DFT results

pristine α-Al₂O₃(0001), Al atom (bonded to 3 C, and to O and Al of the surface) of intact adsorbed AlEt3, adsorbed at a surface density of 0.73 × 10¹⁴ per cm²; r2SCAN+rVV10 (remark: at best metastable, as a reacted form is lower); shortest Al–C bond length 1.99 Å; max. Al-C bond distance 2.29 Å; distance from adsorbate Al to the bonded surface O atom 1.87 Å; Al–Al bond distance to the substrate surface 2.81 Å; height relative to the topmost heavy atom of the surface before adsorption 1.7 Å